{"compound": "trigonal TiHf₂S₃Se₃", "space_group": "P3m1", "system": "Cl-for-S substitution (Cl(S)) (site 3 of 3), 1 in 12", "method": "GGA-PBEsol", "remark": "doubtful", "net spin magnetic moment per cell [μ_B]": 0.000, "highest spin moment of any atom [μ_B]": 0.000}